First-principles data

crystal	symmetry	system	theory	result
InNiGe	F-43m	-	HSE06	density of states within about 0.4 eV of the Fermi energy 0.294 states/eV per atom
Zr12C6As2PSe3	No. 189	-	BEEF-vdW	density of states within about 0.4 eV of the Fermi energy 0.393 states/eV per atom
ZrNiCu4	No. 216	neutral Ni-on-Cu antisite, 24-site supercell	r2SCAN	density of states within about 0.4 eV of the Fermi energy 0.499 states/eV per atom
L12 TaCo3	-	-	BEEF-vdW	density of states within about 0.4 eV of the Fermi energy 1.107 states/eV per atom
NbW2CN2	No. 38	O replacing N (next to 2 Nb and 4 W), doped with 25% oxygen	PBEsol	density of states within about 0.4 eV of the Fermi energy 0.398 states/eV per atom
BaY2S3	No. 164	-	r2SCAN	density of states within about 0.4 eV of the Fermi energy 0.371 states/eV per atom
Ti5In2As	Fmmm	-	HSE06	density of states within about 0.4 eV of the Fermi energy 0.579 states/eV per atom
D019 MoCo3	-	-	LDA	density of states within about 0.4 eV of the Fermi energy 1.014 states/eV per atom; spin polarization P close to the Fermi level -1.67 %; highest spin magnetic moment among all atomic sites 0.197 Bohr magnetons
Ta2Si	No. 140	Mn replacing Si, 1 in every 8 substituted	vdW-DF	density of states within about 0.4 eV of the Fermi energy 0.625 states/eV per atom
Sc4NS	C2/m	P substituting for S, 1 in 6	r²SCAN+SOC	density of states within about 0.4 eV of the Fermi energy 0.621 states/eV per atom
FeRh2Pt	No. 123	-	SOGGA	density of states within about 0.4 eV of the Fermi energy 1.004 states/eV per atom; spin polarization P close to the Fermi level 5.82 %; highest spin magnetic moment among all atomic sites 3.110 Bohr magnetons
Rh4InSe8	No. 216	I replacing Se (3-fold site), doped with 3.12% iodine	r2SCAN	density of states within about 0.4 eV of the Fermi energy 0.529 states/eV per atom